DFT results

lone Mo adatom on the Al-alloyed Cu(111) surface, with Al in 25% of top-layer sites by RPBE (remark: the same calculation in r2SCAN+rVV10 missed its lab check on metal adatoms; the added element's arrangement is assumed) -> adsorption energy from the free atom (negative if bound) -2.121 eV